tetragonal polymorph of HfO2 (P42/nmc) with 6.25% of its cation sites taken by In and 6.25% by Ta, cell and ions relaxed to zero stress, single Hf28In2Ta2O64 SQS cell by DFT-LDA (remark: the same calculation in r2SCAN+rVV10 missed its lab check) -> relative energy with respect to the ferroelectric Pca2_1 phase 67.7 meV per formula unit
tetragonal (P42/nmc) Hf0.5Zr0.5O2 co-doped with La on 12.5% and Ge on 6.25% of the cation sites, with compensating vacancies on 3.12% of the O sites, cell and ions relaxed to zero stress, single Hf13Zr13La4Ge2O62 SQS cell by r2SCAN+rVV10 (remark: this method missed its lab check; the tetragonal cell is distorted, and is tetragonal only on average) -> relative energy with respect to the ferroelectric Pca2_1 phase -28.5 meV per formula unit
non-polar orthorhombic (Pbcn) Hf0.5Zr0.5O2 with Ge on 18.8% of the cation sites, stress-free, one quasi-random Hf13Zr13Ge6O64 cell by HSE06 on r2SCAN+rVV10 geometries (remark: not checked against measurements; the polar phase is strongly distorted) -> relative energy with respect to the ferroelectric Pca2_1 phase -7.8 meV per formula unit
antipolar orthorhombic (Pbca) Hf0.5Zr0.5O2 with Ni on 9.38% of the cation sites and compensating vacancies on 4.69% of the O sites, stress-free, one quasi-random Zr15Hf14Ni3O61 cell by r2SCAN+rVV10 (remark: not checked against measurements; an electronic state is unsure) -> relative energy with respect to the ferroelectric Pca2_1 phase -14.7 meV per formula unit
yttrium and niobium co-doped ZrO2, monoclinic P21/c polymorph, 3.12% and 3.12% of cation sites respectively, cell and ions relaxed to zero stress, single Zr30YNbO64 SQS cell by r2SCAN+rVV10 (remark: not checked against measurements) -> relative energy with respect to the ferroelectric Pca2_1 phase -31.3 meV per formula unit
La/Ta-codoped Hf0.5Zr0.5O2 in the antipolar Pbca phase, 6.25 cation% La and 6.25 cation% Ta, cell and ions relaxed to zero stress, single Hf14Zr14La2Ta2O64 SQS cell by DFT-LDA (remark: not checked against measurements) -> relative energy with respect to the ferroelectric Pca2_1 phase -16.0 meV per formula unit
non-polar orthorhombic (Pbcn) Hf0.5Zr0.5O2 with La on 3.12% of the cation sites and Ta on 3.12% of the cation sites, stress-free, one quasi-random Hf15Zr15LaTaO64 cell by HSE06 on r2SCAN+rVV10 geometries (remark: not checked against measurements) -> relative energy with respect to the ferroelectric Pca2_1 phase 10.0 meV per formula unit
tetragonal (P42/nmc) Hf0.25Zr0.75O2 with uncompensated vacancies on 1.56% of the O sites, stress-free, one quasi-random Zr24Hf8O63 cell by r2SCAN+rVV10 (remark: this method missed its lab check) -> relative energy with respect to the ferroelectric Pca2_1 phase 37.5 meV per formula unit
tetragonal (P42/nmc) Hf0.5Zr0.5O2:Sb with Sb at a cation-site fraction of 6.25% and compensating V_O at an O-site fraction of 1.56%, cell and ions relaxed to zero stress, single Hf15Zr15Sb2O63 SQS cell by DFT-LDA (remark: the same calculation in r2SCAN+rVV10 missed its lab check; the tetragonal cell is distorted, and is tetragonal only on average) -> relative energy with respect to the ferroelectric Pca2_1 phase 12.3 meV per formula unit
antipolar orthorhombic (Pbca) HfO2 with Gd on 12.5% of the cation sites and Ta on 12.5% of the cation sites, stress-free, one quasi-random Hf24Gd4Ta4O64 cell by r2SCAN meta-GGA (remark: not checked against measurements) -> relative energy with respect to the ferroelectric Pca2_1 phase -10.3 meV per formula unit
ZrO2 + 12.5 at.% Sc (cation basis), orthorhombic Pbca, antipolar, with 3.12% of O sites empty to balance the dopant charge, cell and ions relaxed to zero stress, single Zr28Sc4O62 SQS cell by r2SCAN meta-GGA (remark: not checked against measurements; the polar phase is strongly distorted) -> relative energy with respect to the ferroelectric Pca2_1 phase 0.8 meV per formula unit
non-polar orthorhombic Hf0.5Zr0.5O2 (space group Pbcn) doped with 18.8 cat.% Sn, cell and ions relaxed to zero stress, single Hf13Zr13Sn6O64 SQS cell by r2SCAN meta-GGA (remark: not checked against measurements) -> relative energy with respect to the ferroelectric Pca2_1 phase -21.3 meV per formula unit
lead-doped o-HfO2 (Pbcn), dopant content 3.12% of cation sites, compensating oxygen-vacancy content 1.56% of oxygen sites, cell and ions relaxed to zero stress, single Hf31PbO63 SQS cell by r2SCAN+rVV10 (remark: not checked against measurements) -> relative energy with respect to the ferroelectric Pca2_1 phase 71.4 meV per formula unit
Pbca HfO2 doped with V on 12.5% of cation sites, charge-compensated by vacancies on 3.12% of cation sites, cell and ions relaxed to zero stress, single Hf27V4O64 SQS cell by r2SCAN meta-GGA (remark: not checked against measurements) -> relative energy with respect to the ferroelectric Pca2_1 phase 42.0 meV per formula unit
tetragonal (P42/nmc) HfO2:Mn with Mn at a cation-site fraction of 3.12% and compensating V_O at an O-site fraction of 1.56%, cell and ions relaxed to zero stress, single Hf31MnO63 SQS cell by DFT-LDA (remark: the same calculation in r2SCAN+rVV10 missed its lab check) -> relative energy with respect to the ferroelectric Pca2_1 phase 52.0 meV per formula unit
tetragonal (P42/nmc) HfO2:Pb with Pb at a cation-site fraction of 6.25% and compensating V_O at an O-site fraction of 3.12%, cell and ions relaxed to zero stress, single Hf30Pb2O62 SQS cell by r2SCAN meta-GGA (remark: the same calculation in r2SCAN+rVV10 missed its lab check; the tetragonal cell is distorted, and is tetragonal only on average) -> relative energy with respect to the ferroelectric Pca2_1 phase 19.8 meV per formula unit
HfO2:Sc,F (antipolar Pbca, Sc = 12.5% of cations, F = 6.25% of anions), cell and ions relaxed to zero stress, single Hf28Sc4O60F4 SQS cell by DFT-LDA (remark: not checked against measurements) -> relative energy with respect to the ferroelectric Pca2_1 phase -15.0 meV per formula unit
tetragonal (P42/nmc) ZrO2 with Ge on 3.12% of the cation sites and uncompensated vacancies on 3.12% of the O sites, stress-free, one quasi-random Zr31GeO62 cell by r2SCAN+rVV10 (remark: this method missed its lab check) -> relative energy with respect to the ferroelectric Pca2_1 phase 4.5 meV per formula unit
tetragonal (P42/nmc) ZrO2:Zn with Zn at a cation-site fraction of 3.12% and compensating V_O at an O-site fraction of 1.56%, cell and ions relaxed to zero stress, single Zr31ZnO63 SQS cell by r2SCAN meta-GGA (remark: the same calculation in r2SCAN+rVV10 missed its lab check) -> relative energy with respect to the ferroelectric Pca2_1 phase 16.6 meV per formula unit
neodymium-doped HfO2, monoclinic P21/c polymorph, 6.25% cation-site substitution, 1.56% of O sites vacant as compensation, cell and ions relaxed to zero stress, single Hf30Nd2O63 SQS cell by HSE06 on r2SCAN+rVV10 geometries (remark: not checked against measurements) -> relative energy with respect to the ferroelectric Pca2_1 phase -45.6 meV per formula unit
tetragonal polymorph of ZrO2 (P42/nmc) with 3.12% of its cation sites taken by Al and 3.12% by Ta, cell and ions relaxed to zero stress, single Zr30AlTaO64 SQS cell by HSE06 on r2SCAN+rVV10 geometries (remark: the same calculation in r2SCAN+rVV10 missed its lab check) -> relative energy with respect to the ferroelectric Pca2_1 phase 16.6 meV per formula unit
monoclinic HfO2, space group P21/c, with Ce substituted on 12.5% of the cation sublattice, cell and ions relaxed to zero stress, single Hf28Ce4O64 SQS cell by r2SCAN meta-GGA (remark: not checked against measurements) -> relative energy with respect to the ferroelectric Pca2_1 phase -31.9 meV per formula unit
t-ZrO2 (space group P42/nmc) with 12.5% Ce placed in adjacent cation planes in turn, the planes perpendicular to b of the polar phase, Zr28Ce4O64 periodic cell, no epitaxial constraint, relaxed lattice by r2SCAN+rVV10 (remark: this method missed its lab check) -> relative energy with respect to the ferroelectric Pca2_1 phase 5.7 meV per formula unit
Pbcn HfO2 with Sn on 3.12% of cation sites and uncompensated O vacancies on 1.56% of O sites, cell and ions relaxed to zero stress, single Hf31SnO63 SQS cell by r2SCAN+rVV10 (remark: not checked against measurements) -> relative energy with respect to the ferroelectric Pca2_1 phase 65.9 meV per formula unit